fluorosilicate glass (SiOF) with 7 atomic percent fluorine (model composition Si36F8O68), one NH3 molecule | PBE0-D3(BJ) on r2SCAN+rVV10 geometries (remark: not checked against measurements; the glass is a bond-switching model) | insertion energy at the most favorable site (from the gas phase, negative when bound, median across 5 cells): -0.57 eV
fourth transition state in the aqueous cleavage of the Si-O bond of Si(NHSiH3)2(OH)-OSiH3 (a cluster model of silicon oxynitride) by H3PO4, 3 further explicit waters, etchant at 1 mol/L, associative path; at this point: 2 H transfers | B3LYP-D4/C-PCM | Si–O distance to the leaving group: 1.719 Å | unsigned wavenumber of the imaginary mode: 436 cm-1
4H-SiC (P63mc), Mg on C's site, on the 2a site with 4 Si neighbours at a mean 1.89 Å | DFT-r2SCAN | net atomic charge of Mg from Bader analysis, defect charge state +4: 1.57 e | net atomic charge of Mg from Bader analysis, defect charge state +3: 1.60 e | net atomic charge of Mg from Bader analysis, defect charge state +2: 1.57 e | net atomic charge of Mg from Bader analysis, defect charge state 0: 1.62 e
interstitial H in a non-crystalline In-Ga-Zn mixed oxide (In:Ga:Zn = 1:2:1 by moles of metal), simulation cell of 171 atoms, sample ID 7, Fermi level at the conduction band bottom, energies vs. ½H2 | DFT-r2SCAN (remark: a learned potential made the glass; not checked against measurements; includes a lasting rearrangement of the glass) | lowest formation energy over all sites for a hydroxyl next to two trapped electrons at charge -1: 0.59 eV